We ran r2SCAN+U on rhombohedral Cs<sub>3</sub>Zn<sub>2</sub>CoF<sub>9</sub> (cesium zinc cobalt fluoride) [R-3m] and found that its electrons per atom (filled shells, F 2p) is 5.8 and its band centre from the valence band top (filled shells, F 2p) is -3.47 eV. When trigonal ZnHfTeO<sub>6</sub> [P-31c] is calculated with r²SCAN, the electrons per atom (filled shells, Te 5p) is 1.2, the band centre from the valence band top (filled shells, Te 5p) is -5.28 eV, the electrons per atom (filled shells, O 2p) is 5.0 and the band centre from the valence band top (filled shells, O 2p) is -2.31 eV. When tetragonal Nb<sub>4</sub>GaSi (niobium gallium silicide) [P4/mcc] is calculated with r²SCAN, the electrons per atom (filled shells, Si 3p) is 2.8 and the band centre from the Fermi level (filled shells, Si 3p) is -3.89 eV. When DyAu2Al2 [P4/nmm] is calculated with r²SCAN, the electrons per atom (filled shells, Dy 5d) is 2.1, the band centre from the Fermi level (filled shells, Dy 5d) is -2.33 eV, the electrons per atom (filled shells, Au 5d) is 9.6, the band centre from the Fermi level (filled shells, Au 5d) is -5.65 eV, the electrons per atom (filled shells, Al 3p) is 2.4 and the band centre from the Fermi level (filled shells, Al 3p) is -3.40 eV. When C36H26Cl2N2O8 [P-1] is calculated with r2SCAN+rVV10, the electrons per atom (filled shells, N 2p) is 3.5, the band centre from the valence band top (filled shells, N 2p) is -6.74 eV, the electrons per atom (filled shells, Cl 3p) is 5.1 and the band centre from the valence band top (filled shells, Cl 3p) is -3.42 eV. When tetragonal indium antimonate (InSbO<sub>4</sub>) [I4<sub>1</sub>md] is calculated with r²SCAN, the electrons per atom (filled shells, In 5s) is 0.5, the band centre from the valence band top (filled shells, In 5s) is -5.15 eV, the electrons per atom (filled shells, In 5p) is 0.7, the band centre from the valence band top (filled shells, In 5p) is -3.33 eV, the electrons per atom (filled shells, Sb 5s) is 0.7 and the band centre from the valence band top (filled shells, Sb 5s) is -8.25 eV. When tetragonal Gd<sub>5</sub>Mg<sub>3</sub> intermetallic [P4/mmm] is calculated with r²SCAN, the electrons per atom (filled shells, Gd 5d) is 2.4, the band centre from the Fermi level (filled shells, Gd 5d) is -1.20 eV, the electrons per atom (filled shells, Gd 4f) is 7.0 and the band centre from the Fermi level (filled shells, Gd 4f) is -5.76 eV. We ran r²SCAN on monoclinic BaBON [P2<sub>1</sub>/c] and found that its electrons per atom (filled shells, Ba 5p) is 5.9, its band centre from the valence band top (filled shells, Ba 5p) is -11.67 eV, its electrons per atom (filled shells, B 2p) is 1.2, its band centre from the valence band top (filled shells, B 2p) is -4.22 eV, its electrons per atom (filled shells, O 2p) is 5.1 and its band centre from the valence band top (filled shells, O 2p) is -3.14 eV.